According to PBEsol, K2Na2OICl (I4mm) (remark: doubtful: it relaxed to a cell whose proportions differ from the given one's by over 8%) has a formation energy referenced to the I4/mmm phases of K₂Na₂OI₂ and K₂Na₂OCl₂ of 12.38 meV/atom.